{"compound": "Ba6ZnHg2In3", "space_group": "No. 71", "method": "MACE-MPA-0 (machine-learned potential)", "compression modulus [GPa]": 26}
{"compound": "MgCd2HgSeTe3", "space_group": "No. 1", "method": "PET-MAD-S 1.6+D3(BJ) (machine-learned potential)", "compression modulus [GPa]": 41}
{"compound": "Mg3Ir2PtIn3", "space_group": "No. 189", "method": "PBEsol", "compression modulus [GPa]": 118}
{"compound": "Hf3AlN", "space_group": "No. 63", "method": "PET-OMAD-S (machine-learned potential)", "compression modulus [GPa]": 140, "experimental value": "Hf3AlN (phase not stated): bulk modulus = 149 GPa (ceramic)"}
{"compound": "AlGa3Ge2O10", "space_group": "No. 8", "method": "MACE-MPA-0+D3(BJ) (machine-learned potential)", "compression modulus [GPa]": 182}
{"compound": "CaC2N2S2", "space_group": "No. 15", "method": "r2SCAN", "compression modulus [GPa]": 33}
{"compound": "Sc3Au2AlZn3", "space_group": "No. 8", "method": "MACE-MPA-0 (machine-learned potential)", "compression modulus [GPa]": 83}
{"compound": "Pd4Ag3", "space_group": "No. 71", "method": "SevenNet-l3i5 (machine-learned potential)", "compression modulus [GPa]": 137}